formula  symmetry  theory  total magnetic moment per atom [μ_B/atom]
MgNiGa5  P4/mmm, no. 123  r²SCAN  0.0